Simulation summary

Ta$_5$Ru$_4$Rh (P4/mmm)
functional: r2SCAN
density of states at the Fermi energy: 0.76 per eV per atom

Sr2PtAu2 (C2/m)
functional: r2SCAN
interband imaginary permittivity ε″ at 0.5 eV: 25
interband imaginary permittivity ε″ at 0.75 eV: 30
interband imaginary permittivity ε″ at 1 eV: 20
interband imaginary permittivity ε″ at 1.25 eV: 12
interband imaginary permittivity ε″ at 1.5 eV: 9.0
interband imaginary permittivity ε″ at 2 eV: 11

C$_{11}$H$_{11}$NO$_4$ (P2$_1$)
functional: r²SCAN+rVV10
per-atom electron population of the occupied N(2p) states: 3.8
occupied N 2p band center relative to the valence band maximum: -5.35 eV

BaCr$_2$PaO$_8$ (P-1)
functional: r²SCAN+U shifted to the HSE06 gap
refractive index extrapolated to infinite wavelength: 2.00
high-frequency dielectric constant ε$_∞$: 3.99
real part of the complex refractive index at 589 nm: 2.22
zero-frequency electronic birefringence Δn(0): 0.076
birefringence value (Δn) at λ = 589 nm: 0.269
direct-transition absorption onset at α = 1 × 10⁴ cm⁻¹: 2.19 eV

TlIn$_2$CrBr$_6$ (P2$_1$/c)
functional: r²SCAN+U+rVV10
E above hull: 59 meV/atom
mass per unit volume: 5.22 g/cm^3
spin-orbit-corrected formation energy per atom: -0.834 eV/atom

CrRu$_2$Ir$_5$ (Fmm2)
functional: r2SCAN
closest Ru–Ir contact distance: 2.66 angstrom
closest Cr–Ir contact distance: 2.67 angstrom

K$_2$Li$_{14}$Zr$_3$O$_{14}$ (Immm)
functional: r2SCAN
electron mass parallel to the b-axis: 0.77 m_e
effective mass of electrons along the crystallographic c axis: 1.1 m_e
effective electron mass in the a direction: 1.7 m_e

Sn$_3$(P$_2$O$_7$)$_2$ (P2$_1$/c)
functional: r2SCAN
ΔE$_f$: -2.11 eV/atom

NiIrO4 (Cmmm)
functional: r²SCAN+U
principal EFG component V$_{zz}$ at the Ni site: 0.53 ×10²¹ V/m²
(V$_{xx}$ − V$_{yy}$)/V$_{zz}$ at the Ni site: 0.52
magnitude of the Ni quadrupole coupling constant: 2.09 MHz
highest zero-field quadrupole resonance frequency of the Ni nuclei: 1.09 MHz

MnPtSe$_4$ (C2/m)
functional: r²SCAN+rVV10
density of states at the Fermi level with spin-orbit coupling: 0.13 per eV per atom

TlAgPuBr6 (P-31c)
functional: r²SCAN+rVV10
effective density of states in the valence band at 300 K: 4e+19 cm^-3
VB1–VB2 splitting in the spin channel of the VBM: 0.13 eV
energy offset to the valence-band maximum of the other spin channel: 0.08 eV

Pr2Mo4O15 (P-1)
functional: HSE06
remark: 4f levels left out
calculated energy gap: 4.41 eV

Sc$_4$AuGaO (Cmcm)
functional: r2SCAN
Bader partial charge averaged over Sc sites: 1.55 e
Bader partial charge averaged over Au sites: -2.50 e
Bader partial charge averaged over Ga sites: -2.15 e
Bader partial charge averaged over O sites: -1.53 e

Y2Ir3Si4 (Cmce)
functional: r2SCAN
closest Ir–Si contact distance: 2.43 angstrom
closest Y–Si contact distance: 2.90 angstrom

Ni$_6$IrCu (P4/mmm)
functional: r2SCAN
magnetization: 0.66 T
DOS spin polarization at E$_F$: -56 %

Pd$_4$Pt$_5$Cu (P4/mmm)
functional: r2SCAN
Bader partial charge averaged over Pd sites: 0.14 e
Bader partial charge averaged over Pt sites: -0.19 e
Bader partial charge averaged over Cu sites: 0.42 e

cubic TlI
functional: r²SCAN+rVV10 shifted to the HSE06 gap
refractive index extrapolated to infinite wavelength: 2.57
high-frequency dielectric constant ε$_∞$: 6.59
real part of the complex refractive index at 589 nm: 2.80
direct-transition absorption onset at α = 1 × 10⁴ cm⁻¹: 2.64 eV
calculated optical absorption onset relative to E$_g$: 0.43 eV
direct-transition absorption onset at α = 10 × 10⁴ cm⁻¹: 3.17 eV
lab value: refractive index = 2.78 (cubic, at 589 nm); TlI (Cmcm): electronic permittivity = 7.7 (square of refractive index, labelled sodium D line)

RuRhPd (P4/nmm)
functional: r2SCAN
modulus of rigidity: 127 GPa
Young's modulus E: 328 GPa
Poisson's ratio ν: 0.29
mass per unit volume: 12.2 g/cm^3
bulk modulus under hydrostatic loading: 254 GPa
elastic anisotropy (universal index): 0.28

FrPdPo (C2/m)
functional: r²SCAN+rVV10
reflectivity for light of wavelength 450 nm: 23 %
reflectivity for light of wavelength 550 nm: 20 %
reflectivity for light of wavelength 633 nm: 18 %
reflectivity for light of wavelength 650 nm: 18 %

CaAuInGa (Amm2)
functional: r2SCAN
remark: metallic, and in good metals electrons carry most of the heat
Pugh's ductility index (B/G): 1.79
longitudinal elastic wave velocity (v$_l$): 3.83 km/s
shear sound velocity: 2.16 km/s
average acoustic velocity: 2.41 km/s
Debye temperature θ$_D$: 257 K
κ$_L$,min: 0.58 W m⁻¹ K⁻¹

Ti$_2$V$_2$Ni (I4/mmm)
functional: r2SCAN
largest magnetic moment from the spin density integrated over an atomic sphere: 0.75 μB

Co$_2$(OH)$_3$Cl (C2/m)
functional: r²SCAN+U
effective mass of holes in the b direction: 1.4 m_e
hole band mass in a direction inclined at 4° to [100]: 3.0 m_e
effective mass of holes at 4° to the ab-plane normal: 3.8 m_e

CsY$_2$InSe$_4$ (P-6m2)
functional: r²SCAN+rVV10
valence-band separation E$_{v1}$ − E$_{v2}$: 0.81 eV

MgAgGa14 (P4/mmm)
functional: r2SCAN
color coordinate L*: 96
CIE a*: 0.00
colour coordinate b*: 0.00
metric chroma C*$_{ab}$: 0.00

InCrO4Cl (C2/m)
functional: r²SCAN shifted to the HSE06 gap
direct-transition absorption onset at α = 1 × 10⁴ cm⁻¹: 3.73 eV
calculated optical absorption onset relative to E$_g$: 0.11 eV
direct-transition absorption onset at α = 10 × 10⁴ cm⁻¹: 3.93 eV
direct absorption coefficient at 589 nm: 0.00 per μm
ideal solar cell efficiency η (thickness L = 0.5 μm, direct absorption): 0.4 %

KSrFeCmO6 (F-43m)
functional: r²SCAN+U
Bader partial charge averaged over K sites: 0.83 e
Bader partial charge averaged over Sr sites: 1.66 e
Bader partial charge averaged over Fe sites: 1.98 e
average QTAIM charge on Cm: 2.35 e
Bader partial charge averaged over O sites: -1.14 e

C$_{18}$H$_{14}$BrN (P1)
functional: r²SCAN+rVV10 shifted to the HSE06 gap
refractive index extrapolated to infinite wavelength: 1.83
high-frequency dielectric constant ε$_∞$: 3.35
real part of the complex refractive index at 589 nm: 1.90
zero-frequency electronic birefringence Δn(0): 0.187
birefringence value (Δn) at λ = 589 nm: 0.231
V$_d$: 16

Yb2Pd6In13 (C2/m)
functional: r2SCAN
ħω_p (intraband, unscreened): 3.93 eV
smallest eigenvalue of the unscreened plasma frequency tensor: 2.51 eV
lowest plasmon excitation energy: 12.10 eV
plasmonic quality factor −ε$_1$/ε$_2$ at 633 nm: 0.46
percentage of solar radiation absorbed by an opaque slab: 32 %
daylight transmittance of a 10 nm film: 20 %

Ta$_3$Mo$_{13}$ (Amm2)
functional: r2SCAN
width of the hyperbolic region: 0.00 eV
average imaginary part of the interband relative permittivity (800–2500 nm): 32

Cs2ThI8 (C2/m)
functional: r²SCAN+rVV10
occupied I 5p band center relative to the valence band maximum: -1.55 eV

Mn2RuSi (F-43m), 99Ru Mössbauer spectrum
functional: r2SCAN
isomer shift (IS) at the Ru site relative to Ru metal: -0.29 mm/s
eQV_zz(Ru): 0.05 mm/s
principal EFG component V$_{zz}$ at the Ru site: 0.59 ×10²¹ V/m²
(V$_{xx}$ − V$_{yy}$)/V$_{zz}$ at the Ru site: 0.00

Co$_{25}$Si$_9$ (P-3)
functional: r2SCAN
density of states at the Fermi energy: 0.78 per eV per atom